First-principles data

compound & space group & experiment & functional & remark & net magnetization [μB per atom] \\
\hline
RbBr (rubidium bromide) & #194 & - & r²SCAN+rVV10 & - & 0.00 \\
PdBi$_2$O$_2$S$_2$ & #71 & - & HSE06 hybrid DFT & - & 0.00 \\
FeCoCsO$_4$ & #82 & - & r²SCAN+U+rVV10 & - & 0.00 \\
VCl4 & I222 & - & r²SCAN+U+rVV10 & the magnetic order is undecided & 0.20 \\
InBa$_2$S$_3$Cl & #38 & - & r²SCAN+rVV10 & - & 0.00 \\
CsI (cesium iodide) & #63 & - & HSE06 hybrid DFT & - & 0.00 \\
Ti$_2$Ge$_3$O$_{10}$ & #1 & - & r2SCAN meta-GGA & - & 0.00 \\
IrRhCo$_4$Ta$_2$ & #123 & - & r2SCAN meta-GGA & the magnetic order is undecided & 0.42 \\
gamma-gallium & #63 & - & DFT (PBE) & - & 0.00 \\
LaCs$_3$I$_6$ & #84 & - & r²SCAN+rVV10 & - & 0.00 \\
HfCu$_3$Te$_3$I & #160 & - & r²SCAN+rVV10 & - & 0.00 \\
CsMnAu4Zn3 & Cm & - & r2SCAN meta-GGA & - & 0.47 \\
AlGaEu & #194 & - & r2SCAN meta-GGA & - & 2.37 \\
GaCo$_8$Fe$_3$ & #71 & - & DFT (PBE) & - & 1.76 \\
GdNaBr$_3$Cl & #2 & - & r²SCAN+rVV10 & the magnetic order is undecided & 1.17 \\
NpNaGeO$_6$ & #149 & - & r2SCAN meta-GGA & - & 0.00 \\
NaV2HTe2 & P4/mmm & - & r²SCAN+rVV10 & - & 0.00 \\
FeMnYSrO$_6$ & #2 & - & r²SCAN+U & - & 0.80 \\
Ca$_2$P$_3$Cl & #15 & - & r²SCANh & - & 0.00 \\
AlZn$_2$Pd$_3$ & #123 & - & r2SCAN meta-GGA & - & 0.00 \\
Ga2Se2S & Imm2 & - & r²SCAN+D4 & - & 0.00 \\
Co$_2$BeCs$_2$Se$_4$ & #134 & - & r2SCAN meta-GGA & - & 0.00 \\
BaSr3SiI4 & C2/m & - & r²SCAN+rVV10 & - & 0.00 \\
LiCsGe$_2$ & #227 & - & r2SCAN meta-GGA & - & 0.00 \\
CrBe$_3$HgCl$_8$ & #5 & - & r²SCAN+U & - & 0.00 \\
Co$_5$B$_2$P & #140 & - & DFT (PBEsol) & - & 0.23 \\
CdLi$_2$O$_2$ & #43 & - & HSE06 hybrid DFT & - & 0.00 \\
TiBeP & P4/nmm & - & r2SCAN meta-GGA & - & 0.00 \\
BiFeO3 & Pcca & BiFeO3 (perovskite): saturation moment per atom = 0.01 μB (in a saturating field, 5 K, weak ferromagnetism of canted antiferromagnet, epitaxial film, SQUID magnetometry) & HSE06 hybrid DFT & - & 0.00 \\
PbMgLi$_2$ & #225 & - & DFT (PBE) & - & 0.00 \\
MgBaAsH & #156 & - & r2SCAN meta-GGA & - & 0.00 \\
Na$_2$Se$_2$ (sodium diselenide) & #194 & - & HSEsol & - & 0.00 \\